Relaxed structures from a DFT study of the reaction Ru(dmbd)(CO)3* → Ru(CH3C(CH)C(CH2)CH3)(CO)3* + H* on Ru(10-15) precovered with 5.9 O per nm²

They can include metastable forms and reference structures, such as a clean host or a free molecule. Learned potentials proposed many of the starting structures, and made any amorphous part.

A slab (O10Ru100), relaxed in rev-vdW-DF2 with the first 50 atoms held:
110
Lattice="14.2115 0 0 -6.4626 11.9131 0 0 0 25" pbc="T T F"
Ru 7.378 0.919 6
Ru 6.086 3.301 6
Ru 4.793 5.684 6
Ru 3.501 8.067 6
Ru 2.208 10.449 6
Ru 0.273 0.148 6.134
Ru -1.02 2.53 6.134
Ru -2.312 4.913 6.134
Ru -3.605 7.296 6.134
Ru -4.897 9.678 6.134
Ru 4.793 1.058 6.803
Ru 3.501 3.441 6.803
Ru 2.208 5.824 6.803
Ru 0.916 8.206 6.803
Ru -0.377 10.589 6.803
Ru 11.899 0.287 6.937
Ru 10.607 2.67 6.937
Ru 9.314 5.053 6.937
Ru 8.022 7.435 6.937
Ru 6.729 9.818 6.937
Ru 2.208 1.198 7.607
Ru 0.916 3.581 7.607
Ru -0.377 5.963 7.607
Ru -1.669 8.346 7.607
Ru -2.962 10.729 7.607
Ru 9.314 0.427 7.741
Ru 8.022 2.81 7.741
Ru 6.729 5.192 7.741
Ru 5.437 7.575 7.741
Ru 4.144 9.957 7.741
Ru -0.377 1.338 8.411
Ru -1.669 3.72 8.411
Ru -2.962 6.103 8.411
Ru -4.254 8.485 8.411
Ru -5.547 10.868 8.411
Ru 6.729 0.567 8.544
Ru 5.437 2.949 8.544
Ru 4.144 5.332 8.544
Ru 2.852 7.714 8.544
Ru 1.559 10.097 8.544
Ru 11.25 1.477 9.214
Ru 9.957 3.86 9.214
Ru 8.665 6.242 9.214
Ru 7.372 8.625 9.214
Ru 6.08 11.008 9.214
Ru 4.144 0.706 9.348
Ru 2.852 3.089 9.348
Ru 1.559 5.471 9.348
Ru 0.267 7.854 9.348
Ru -1.026 10.237 9.348
Ru 8.67 1.618 10.006
Ru 7.383 4.014 10.024
Ru 6.064 6.377 9.986
Ru 4.8 8.766 10.002
Ru 3.505 11.151 10.001
Ru 1.572 0.855 10.136
Ru 0.271 3.233 10.142
Ru -1.003 5.613 10.141
Ru -2.307 7.996 10.138
Ru -3.594 10.38 10.132
Ru 6.093 1.74 10.792
Ru 4.764 4.132 10.835
Ru 3.505 6.531 10.796
Ru 2.204 8.909 10.791
Ru 0.906 11.297 10.796
Ru 13.165 0.968 10.929
Ru 11.884 3.37 10.926
Ru 10.571 5.741 10.935
Ru 9.309 8.136 10.932
Ru 7.993 10.493 10.931
Ru 3.465 1.887 11.612
Ru 2.173 4.236 11.614
Ru -0.432 9.032 11.595
Ru 10.573 1.106 11.749
Ru 9.286 3.493 11.747
Ru 0.884 6.653 11.657
Ru 5.405 10.633 11.747
Ru -1.691 11.419 11.668
Ru 8.053 5.86 11.777
Ru 6.71 8.31 11.786
Ru 0.964 2.062 12.36
Ru -0.318 4.444 12.366
Ru -1.629 6.828 12.365
Ru -2.901 9.213 12.362
Ru 2.859 10.846 12.438
Ru -4.218 11.595 12.361
Ru 7.977 1.243 12.487
Ru 6.7 3.604 12.461
Ru 5.399 5.98 12.511
Ru 4.033 8.426 12.554
Ru 12.512 2.166 13.128
Ru 11.239 4.565 13.142
Ru 7.37 11.692 13.14
O 7.007 6.865 13.19
Ru 10.012 6.95 13.151
Ru 8.698 9.368 13.15
Ru 5.507 1.37 13.289
Ru 2.871 6.282 13.312
Ru 1.627 8.508 13.309
Ru 0.286 10.994 13.287
Ru 4.15 3.858 13.383
O -0.033 1.535 14.007
O -1.313 3.904 14.013
O -3.86 8.702 14.036
O -2.555 6.293 14.056
O -5.165 11.108 14.053
O 3.286 7.991 14.375
O 0.678 9.698 14.529
O 4.689 2.394 14.574
O 3.318 4.99 14.64
